[r2SCAN meta-GGA] MoTc₂Ge(1 0 2) (#131): E_vac − EF = 4.49 eV
[the Bethe-Salpeter equation for an X-ray absorption spectrum (on r²SCAN's bands)] YScO₂(O₂) (#8), element: O, site: O3 (remark: at one of O's 4 sites): Bethe–Salpeter O 1s photoabsorption cross section at the lowest-energy peak = 5.02 Mb